hybrid DFT (HSE06) predicts that the point defect Ag_Si in zincblende SiGe (ordered alloy, lowest-energy configuration for each charge state) (remark: the spin is unsure; not checked against measurements) has a transition level above valence band (0/-1) of 0.50 eV, a pressure coefficient of the transition level's height above the valence band (0/-1) of -2 meV/GPa and a pressure coefficient of the transition level's depth below the conduction band (0/-1) of -16 meV/GPa.

hybrid DFT (HSE06) predicts that interstitial Ti in α-AlF3 (space group R-3c) (remark: a lower state may be missing; less sure for a partly filled d or f shell; the host's gap may be too narrow; this method missed its lab check) has a transition level above valence band (0/-1) of 9.06 eV, a transition level below conduction band (0/-1) of 1.47 eV, a transition level above valence band (-1/-2) of 10.00 eV and a transition level below conduction band (-1/-2) of 0.54 eV.